Calculated properties

- bare (-111) surface of monoclinic HfO2, C atom (in C3H9OSi; bonded to 3 H and Si; C-Si 1.86 Å; one of 2 alike) of reacted SiMe3(OH) (split into C3H9OSi (on Hf) and H (on O)), coverage 0.76 per nm²: PBEsol ΔSCF on r2SCAN+rVV10 geometries (remark: not checked against measurements; other products may be lower) core-level C 1s binding-energy shift (relative to C bonded to 3 H and Si in gaseous SiMe3(OH)) -0.94 eV
- amorphous SiO2 surface with 4.1 OH groups per nm², band of the rock of SiH3 bonded to O (2 modes per cell) at the reacting site after the step O-H* + SiH3(NiPr2) → O-SiH3* + HNiPr2, 1.5 nm² cell: r2SCAN+rVV10 (remark: not checked against measurements; one small patch, and a learned potential made the glass; the product may have lower forms; less sure, as it couples to atoms that were held) IIR per cell (E ⊥ surface) 75 km/mol